Calculated properties

Calculations on a Ti vacancy in a stack of monoclinic HfO2(010) between TiN(001) electrodes (in the electrode's outer plane at interface 1, at a site bonded to 5 N + 1 O, 9.4×10¹³ per cm²) with DFT-HSE06 (remark: one site in one model; a hybrid's energy for a metal is a doubtful reference; not checked against measurements) yield a formation energy at the electrode's Fermi level (against hcp Ti) of 4.06 eV.